Simulation summary

At the r2SCAN level, GeSe2S (space group Cc) shows a calculated E_gap of 1.68 eV.

According to r2SCAN+U, MgCo2O3 (space group P4/mmm) has a maximum local magnetic moment of 2.59 μB, a μ_0M_s of 0.00 T and an energy change from FM to the most stable non-FM ordering of -77 meV per magnetic atom.